r2SCAN predicts that the (201) surface of NbW7 (P4/mmm) has a surface energy of 3.73 J/m2.
r2SCAN gives a (110) slab of MnFeP2 (Pmc21) a surface energy of 1.33 J/m2.
r2SCAN gives a (11-21) slab of DyCuIn (P-62m) a surface energy of 1.21 J/m2.
r²SCAN+rVV10 predicts that the (110) surface of PrSn3 (Pm-3m) has a surface energy of 0.78 J/m2.